Calculations on a sheet of BiSbSTe2 with r2SCAN+rVV10 (remark: doubtful) yield an IP of 5.28 eV. Calculations on a two-dimensional (2D) nanosheet of GeBi₂Te₄ (two layers, parallel, Te over Bi) with HSE06@PBE yield an IP of 5.10 eV. With r2SCAN+D3(BJ), we obtain for a two-dimensional (2D) nanosheet of calcium chloride an IP of 8.62 eV. With r2SCAN+D3(BJ), we obtain for a two-dimensional (2D) nanosheet of gallium selenide an IP of 6.14 eV. Calculations on a two-dimensional (2D) nanosheet of tin disulfide (two layers, parallel, S over S) with HSEsol yield an IP of 7.37 eV. With HSE06, we obtain for a sheet of LuTlPI (remark: doubtful) an IP of 6.12 eV. Calculations on a sheet of MoSeTe (two layers, parallel, Te over Se) with r²SCAN (remark: doubtful) yield an IP of 5.68 eV. Calculations on a two-dimensional (2D) nanosheet of InSbSe₂Te (two layers, parallel, Te over a deeper Se) with r²SCAN (remark: doubtful) yield an IP of 5.89 eV. With HSE03, we obtain for a two-dimensional (2D) nanosheet of ZnSnSe₂ (two layers, turned 180°, Se over Se) (remark: doubtful) an IP of 6.60 eV. Calculations on a two-dimensional (2D) nanosheet of Sb₂Se₂Te (two layers, parallel, Se over Te) with LDA yield an IP of 5.33 eV. Calculations on a sheet of WS2 (two layers, turned 180°, S over S) with PBE+D3(BJ) yield an IP of 5.47 eV. With PBE+D3(BJ), we obtain for a two-dimensional (2D) nanosheet of ordered In₀.₅Ga₀.₅S (two layers, turned 180°, S over In) (remark: doubtful) an IP of 6.34 eV. With LDA, we obtain for a sheet of WSSe (two layers, parallel, S over W) (remark: doubtful) an IP of 4.63 eV. Calculations on a sheet of WTe2 with TPSS yield an IP of 4.75 eV. With LDA, we obtain for a sheet of PtSSe (two layers, turned 180°, Se over Pt) (remark: doubtful) an IP of 5.94 eV. With HSE06@PBE, we obtain for a two-dimensional (2D) nanosheet of ordered InSe₀.₅S₀.₅ (two layers, parallel, Se over a hollow) (remark: doubtful) an IP of 6.45 eV. With HSE06@PBE, we obtain for a two-dimensional (2D) nanosheet of molybdenum diselenide (two layers, turned 180°, Se over a hollow) an IP of 5.23 eV. With PBE+D3(BJ), we obtain for a two-dimensional (2D) nanosheet of ordered In₀.₅Ga₀.₅Te (remark: doubtful) an IP of 5.34 eV. Calculations on a two-dimensional (2D) nanosheet of ordered In₀.₅Ga₀.₅S₀.₅Se₀.₅ (two layers, parallel, Se over In) with PBE+D3(BJ) (remark: doubtful) yield an IP of 6.19 eV. Calculations on a two-dimensional (2D) nanosheet of GeBiSbTe₄ (two layers, turned 180°, Te over Ge) with rev-vdW-DF2 (remark: doubtful) yield an IP of 5.38 eV.